1. beta-Ga2O3 [C2/m], Be on Ga's site next to Si on Ga's site, charge +1, spin 1/2, on the Ga site with 4 O at a mean 1.84 Å and the Ga site with 4 O at a mean 1.84 Å, about Cs symmetry, nucleus: O with 1 Be at 2.04 Å and 2 Ga at 2.06 Å, with the most spin: HSE06 a_iso(¹⁷O) -51.2 MHz, A_dip(¹⁷O) (A∥ = A_iso + 2A_dip) -134 MHz, C_Q(¹⁷O) -14.2 MHz, η 0.00, integrated spin magnetization in the atom's Voronoi volume 0.919 electrons, local s-channel spin population (PAW-sphere projection) 0.013 electrons
2. selenium substituting for sulfur in a free-standing black-phosphorus-like puckered SnS monolayer: dielectric-dependent range-separated hybrid r2SCAN (remark: the defect holds the carrier little better than the perfect sheet does; one charge is never the lowest in HSE06 (negative U); such values missed their lab check) (1+/0) charge transition level above the VBM 0.27 eV, (1+/0) charge transition level below the CBM 2.82 eV, ε(+1/0) vs. vacuum -5.41 eV
3. [NiF(H2O)5]2+ (solvent: water), doublet state, octahedral geometry: B3LYP-D4/C-PCM with no outer waters d(Ni–F) 1.763 Å, d_min(Ni–OH2) 1.896 Å, longest Ni–OH2 bond length 2.042 Å
4. hydroxylated m-HfO2(-111) surface with 2.3 nm⁻² terminal and 2.3 nm⁻² bridging OH, reaction OH* + EtOH → OEt* + H2O (surface group's replacement), cell area 1.31 nm²: r2SCAN+rVV10 position of the slab's highest filled level on the vacuum scale prior to the reaction step -7.02 eV, lowest unoccupied orbital energy of the unreacted slab on the vacuum scale -2.18 eV, highest occupied orbital energy E_HOMO of the reacted slab (vacuum level at zero, any gaseous product desorbed) -6.26 eV, lowest unoccupied energy level of the product slab with respect to vacuum, without any gaseous by-product -1.89 eV